Calculated properties

With DFT-PBEsol, we obtain for tetragonal In3P2Sb (space group I-4m2) a calculated band-gap energy of 0.00 eV.

Calculations on the C(N) defect (site 1 of 2) in beta-Si3N4 (sublattice concentration 1/24) with PBE0@PBE yield a calculated gap between the highest occupied and lowest unoccupied levels of 2.989 eV, a cell spin magnetic moment of 1 μ_B and a maximum spin magnetic moment on a single atom of 0.227 μ_B.

With PET-OMat-S (machine-learned potential), we obtain for tetragonal NaBH4(001) (space group P42/nmc) (5.8 Å thick layer) a γ_surf of 0.12 J/m^2.

Calculations on the (110) surface of chalcopyrite MgSiN2 (space group I-42d) (4.9 Å film) with PET-MAD-S 1.6 (machine-learned potential) yield a γ_surf of 2.21 J/m^2.

With DFT (LDA), we obtain for orthorhombic TiCuAl2 (space group Pmn21) a DOS within ~0.2 eV of E_F of 0.512 states/eV per atom.

With WC, we obtain for a neutral P vacancy (next to 3 Al and 1 Ga) in InGaAlP3 (space group P3m1) (36-atom cell) (remark: doubtful) a cell spin magnetic moment of 0.334 μ_B and a maximum spin magnetic moment on a single atom of 0.026 μ_B.

With DFT-PBEsol, we obtain for the Ni(Pt) defect in half-Heusler LuPtBi (space group F-43m) (25% Ni substitution) a DOS within ~0.4 eV of E_F of 0.100 states/eV per atom.

With HSE06@PBE, we obtain for Cd substituting for Ga in a sheet of InGaS2 (1 in 9) (remark: doubtful) an electron affinity χ of 5.67 eV.

Calculations on SrCa3Pb12 (space group Im-3m) with DFT-r2SCAN yield a formation energy per atom of -0.42 eV atom⁻¹.

Calculations on tetragonal SrYCoO4 (space group I4mm) with DFT-r2SCAN (remark: doubtful: the average over energy may be far from the value at the Fermi level itself, and can even change the other way) yield a DOS within ~0.4 eV of E_F of 0.032 states/eV per atom.

Calculations on orthorhombic Si3Ge2C3(110) (space group Fmm2) (9.5 Å thick layer) with DFT-PBEsol yield an IP of 4.77 eV.

With rev-vdW-DF2, we obtain for a 2D slab of 3R-MoTe2 (space group R3m) (1L nanosheet) a formation energy per atom of -0.14 eV atom⁻¹.

With DFT-r2SCAN, we obtain for rhombohedral Sn4As3(10-11) (space group R-3m) (7.0 Å thick layer) (remark: doubtful: it includes the strain energy of another functional's geometry) a γ_surf of 0.51 J/m^2.

With HSE06@PBE, we obtain for orthorhombic IrSbTe(010) (space group Pca21) (12.8 Å thick layer) an electron affinity χ of 4.42 eV.

Calculations on a neutral Te-on-Se antisite in Cd2Zn2SeTe3 (space group Pmm2) (32-atom cell) with DFT (LDA) yield a calculated max. energy gap near E_F of 0.537 eV and a calculated gap between the highest occupied and lowest unoccupied levels of 0.537 eV.

Calculations on the neutral V(Mn) defect in cubic MnPd (space group Pm-3m) (periodic cell with 32 atoms) with DFT (LDA) (remark: doubtful) yield a DOS within ~0.4 eV of E_F of 0.559 states/eV per atom and a spin polarization P close to the Fermi level of -0.58 %.

With r²SCAN+D3(BJ), we obtain for monoclinic Zn2CdHg3Te6 (space group Cm) (remark: doubtful: it includes the strain energy of another functional's geometry) a ΔE_mix vs. Cm ZnHgTe2 and Cm CdHgTe2 of 7.791 meV atom⁻¹.

With DFT-PBEsol, we obtain for orthorhombic HfTiO4 (space group Pmma) a lattice parameter along the a axis of 3.885 Å, a b-axis length of 3.872 Å and a unit cell dimension c of 10.02 Å.

With DFT-PBE, we obtain for cubic Ag3Pd (space group Pm-3m) a theoretical density of 10.44 g cm⁻³, a nearest-neighbor distance averaged over all atoms of 2.892 Å, a lattice parameter along the a axis of 4.090 Å, a mean Ag–neighbor distance (12 nearest neighbors) of 2.892 Å and a mean Pd–neighbor distance (12 nearest neighbors) of 2.892 Å.

Calculations on a (10-10) film of Hf (about 11 Å thick, with Zr for the outermost Hf) with DFT-PBEsol yield a DOS within ~0.2 eV of E_F of 1.390 states/eV per atom.

With LAK, we obtain for a neutral Ni vacancy (next to 1 Hf, 4 Sn and 3 Zr) in HfZrNi2Sn2 (space group R3m) (24-atom cell, from the pure elements) (remark: doubtful: it includes the strain energy of another functional's geometry) a ΔE_f of 1.68 eV.

With DFT-PBE, we obtain for As substituting for C in ZnSiCS (space group R3m) (1 in 7) a DOS within ~0.4 eV of E_F of 0.240 states/eV per atom.

Calculations on the (001) surface of CoNiAl2 (space group P21) (9.1 Å film) with DFT-r2SCAN yield an E_vac − E_F of 4.46 eV.

With PET-OMat-S (machine-learned potential), we obtain for a neutral La interstitial in hexagonal La2O3 (space group P-3m1) (30-atom cell, La-rich) a ΔE_f of 5.26 eV.